Computed values

Compound & Case & Method & Remark & Result \\
\hline
Ru(0001) (clean surface) & surface Ru atom (bonded to 9 Ru, and to S of the adsorbate; level with the adsorbate-free surface's top heavy atom) beside intact adsorbed thiophene, coverage 0.99 per nm² & r²SCAN ΔSCF on r²SCAN+rVV10 geometries & its lab check passed, but had no case like this; at best metastable, as a reacted form is lower & core-level Ru 3d5/2 binding energy (from the Fermi level, calibrated to one measured line) 279.70 eV; core-level Ru 3d5/2 binding-energy shift (relative to the substrate's own line) -0.30 eV; initial-state part of the Ru 3d5/2 shift (relative to the substrate's own line) -0.31 eV; final-state (screening) part of the Ru 3d5/2 shift (relative to the substrate's own line) 0.01 eV \\
RuAl(110) (clean surface) & surface Ru atom (bonded to 6 Al and 4 Ru, and to N of the adsorbate; 0.1 Å above the adsorbate-free surface's top heavy atom) beside intact adsorbed aniline, coverage 1.00 per nm² & r²SCAN ΔSCF on r²SCAN+rVV10 geometries & its lab check passed, but had no case like this; its calibration, in a metal, may not carry over & core-level Ru 3d5/2 binding energy (from the Fermi level, calibrated to one measured line) 278.79 eV \\